Calculated properties

1. LiTl2CuTe2 in #72: r2SCAN+rVV10 centroid of the occupied Te 5s PDOS (E_VBM = 0) -11.03 eV, Te 5p orbital occupancy per atom 4.7, centroid of the occupied Te 5p PDOS (E_VBM = 0) -2.40 eV